Simulation summary

We ran EAM (force field) on Cu2 Ni1 Pt1 (space group I-4m2) and found that its bulk modulus is 177 GPa. When Cd6 S1 Se3 Te2 (space group P31m) is calculated with HISS, the bulk modulus is 51 GPa. We ran PET-OMat-S (machine-learned potential) on Pd3AgCu2 (space group P-3m1) and found that its bulk modulus is 139 GPa. When Cd2 N1 Sn1 Y1 (space group P4/mmm) is calculated with DFT-PBEsol, the bulk modulus is 87 GPa. We ran DFT-PBEsol on Ru7 Ta1 (space group P-6m2) and found that its bulk modulus is 317 GPa. When Ba1 F4 Ge1 (space group Amm2) is calculated with DFT-PBEsol, the bulk modulus is 43 GPa. We ran PET-MAD-S 1.6 (machine-learned potential) on LiBaSF (space group P4/nmm) and found that its bulk modulus is 47 GPa. We ran DFT-PBEsol on wurtzite GaN and found that its bulk modulus is 188 GPa. Measurements on it find a bulk modulus of 210 GPa (hexagonal, Voigt average of measured single-crystal stiffnesses). We ran MACE-MPA-0 (machine-learned potential) on Cu4 Ga2 Ti3 (space group P-62m) and found that its bulk modulus is 130 GPa. We ran PET-OMat-S+D3(BJ) (machine-learned potential) on Al1 Cu1 Hg2 S4 (space group I-42m) and found that its bulk modulus is 70 GPa. We ran DFT-PBEsol on Ru1 Ti3 (space group Immm) and found that its bulk modulus is 158 GPa. We ran DFT-PBEsol on CsKPdGe2 (space group P-6m2) and found that its bulk modulus is 19 GPa. We ran hybrid DFT (HSE06) on Y2Sc4In2PN (space group I4/mmm) and found that its bulk modulus is 86 GPa. When Au1 Pd1 Zn1 (space group I4mm) is calculated with DFT-PBEsol, the bulk modulus is 166 GPa. When Mg2LuNbO6 (space group R3) is calculated with SevenNet-0 (machine-learned potential), the bulk modulus is 148 GPa. We ran SOGGA on Cd1 Fr2 H4 (space group I4/mmm) and found that its bulk modulus is 17 GPa.